Calculated properties

compound, space group, theory, density [g/cm³], mean distance to the nearest neighbour [Å], lattice constant a [Å], lattice constant c [Å], mean distance from the Mn site to its 6 nearest neighbours [Å]
Mn2AlAs3, P-6m2, DFT (PBEsol), 6.051, 2.518, 3.766, 8.078, 2.506